{"formula": "monoclinic Bi2 Ni3 Te2", "sg": "C2/m, monoclinic", "xc": "LDA", "remark": "doubtful: it includes the strain energy of another functional's geometry", "formation energy per atom [eV atom⁻¹]": -0.16}
{"formula": "tetragonal B2 Fe1 Mn2", "sg": "P4/mbm, tetragonal", "xc": "LDA", "remark": "doubtful: it includes the strain energy of another functional's geometry", "formation energy per atom [eV atom⁻¹]": -0.41}
{"formula": "hexagonal rubidium manganese tribromide (RbMnBr3)", "sg": "P63/mmc, hexagonal", "xc": "SevenNet-l3i5 (machine-learned potential)", "remark": "not the ground state", "formation energy per atom [eV atom⁻¹]": -1.31}
{"formula": "Y8RuIrSe6", "sg": "Immm", "xc": "r²SCAN", "formation energy per atom [eV atom⁻¹]": -1.69}
{"formula": "trigonal Al2 O1 Ti6", "sg": "P-3m1, trigonal", "xc": "r²SCAN", "formation energy per atom [eV atom⁻¹]": -0.94}
{"formula": "trigonal Ba3 Nb1 O9 Ta1 Ti1", "sg": "P3m1, trigonal", "xc": "SevenNet-l3i5 (machine-learned potential)", "formation energy per atom [eV atom⁻¹]": -2.93}
{"formula": "ScTi3Ni8", "sg": "R3m", "xc": "SevenNet-l3i5 (machine-learned potential)", "formation energy per atom [eV atom⁻¹]": -0.43}
{"formula": "triclinic As2 Ba3 Hf3 P4", "sg": "P-1, triclinic", "xc": "r²SCAN", "formation energy per atom [eV atom⁻¹]": -1.31}